Simulation summary

Formula & Space group & Method & Result \\
\hline
triclinic YLu3TeSe5 & P1 & r2SCAN with spin-orbit coupling & r2SCAN spin splitting at the conduction band minimum 0.000 meV; Rashba parameter at the conduction band minimum (r2SCAN) 0.02 eV Å; valley splitting at the valence band maximum (r2SCAN) 0.000 meV \\
LaLuO3 & R3c & r2SCAN with spin-orbit coupling & r2SCAN spin splitting at the conduction band minimum 0.000 meV; Rashba parameter at the conduction band minimum (r2SCAN) 0.04 eV Å; valley splitting at the valence band maximum (r2SCAN) 0.000 meV \\
cubic TaTl3S4 & I-43m & r2SCAN with spin-orbit coupling & r2SCAN spin splitting at the conduction band minimum 0.000 meV; Rashba parameter at the conduction band minimum (r2SCAN) 0.00 eV Å; valley splitting at the valence band maximum (r2SCAN) 0.000 meV \\
ZnGaAsTe & Pmn21 & r2SCAN with spin-orbit coupling & r2SCAN spin splitting at the conduction band minimum 0.000 meV; Rashba parameter at the conduction band minimum (r2SCAN) 0.05 eV Å; r²SCAN single-axis weight of the spin polarisation at the bottom of the conduction band 52 %; overall proportion of CBM spin polarization along one axis from r2SCAN 52 %; valley splitting at the valence band maximum (r2SCAN) 0.000 meV \\